First-principles data

crystal; case; theory; remark; result
bond-switch-generated a-SiO2 of normal density; one triplet O2 molecule, most stable site in a single supercell, center 2.81 Å from the nearest unperturbed host atom, shortest guest–host distance d(O–O) = 2.87 Å; PBE0-D3(BJ) on r2SCAN+rVV10 geometries; "not checked against measurements; the glass is a bond-switching model; the search can miss sites where the gas takes an electron or reacts; a structure isn't fully relaxed"; solution energy (from the free gas, negative if bound) -0.19 eV
In atom inserted into amorphous Si3N4; q = +3, midgap Fermi level, mean over the most stable site in each supercell; DFT (r2SCAN); "not checked against measurements; a learned potential made the glass; the guest binds to a flaw of the glass in some cells"; "solution energy (against bulk In) 4.03 eV; solution energy (against a free In atom) 1.64 eV"